DFT results

CdMg3Te6Zn2 in P1, antimony replacing tellurium (site 5 of 6), 1 in 24
functional: DFT (LDA)
remark: doubtful
total magnetic moment per cell: 0.488 μ_B
largest single-site spin moment (m_max): 0.198 μ_B

Ba2FeO6Ru in Fm-3m, nitrogen replacing oxygen, 1 in 24
functional: DFT (r2SCAN)
remark: not the ground state; doubtful: the cells may be in different spin or electronic states, so their differences needn't come from the stated change
total magnetic moment per cell: 29 μ_B